{"formula": "La6InAgZn4", "sg": "I4/mmm, no. 139", "case": "under uniaxial strain of +1.2% in the [001] direction", "xc": "r2SCAN", "lowest q = 0 optical phonon frequency ν_opt (minus sign if imaginary) [cm-1]": 26.79}
{"formula": "Na2CuAs", "sg": "Cmcm, no. 63", "case": "under uniaxial strain of +2% in the [001] direction", "xc": "r2SCAN", "lowest q = 0 optical phonon frequency ν_opt (minus sign if imaginary) [cm-1]": 91.38}
{"formula": "ZnCd2Se3", "sg": "P3m1", "case": "-2% uniaxial strain along [0001]", "xc": "PET-OMAD-S (machine-learned potential)", "lowest q = 0 optical phonon frequency ν_opt (minus sign if imaginary) [cm-1]": 21.96}
{"formula": "Y3LuB4", "sg": "Cm, no. 8", "case": "(001) in-plane biaxial strain of +0.8%", "xc": "r2SCAN", "lowest q = 0 optical phonon frequency ν_opt (minus sign if imaginary) [cm-1]": 111.8}
{"formula": "InGa4AlSb6", "sg": "P3m1, no. 156", "xc": "MACE-MPA-0 (machine-learned potential)", "lowest q = 0 optical phonon frequency ν_opt (minus sign if imaginary) [cm-1]": 27.23}
{"formula": "InZnGa6", "sg": "P4/mmm, no. 123", "xc": "PBEsol", "lowest q = 0 optical phonon frequency ν_opt (minus sign if imaginary) [cm-1]": -34.21}
{"formula": "Cu2HgGeTe2SSe", "sg": "Cm, no. 8", "case": "under uniaxial strain of +1.2% in the [001] direction", "xc": "PET-MAD-S 1.6 (machine-learned potential)", "lowest q = 0 optical phonon frequency ν_opt (minus sign if imaginary) [cm-1]": 30.74}
{"formula": "CsAgHfF6", "sg": "P312, no. 149", "case": "[1-100]–[11-20] shear strain: +6.75%", "xc": "PBEsol", "lowest q = 0 optical phonon frequency ν_opt (minus sign if imaginary) [cm-1]": 29.11}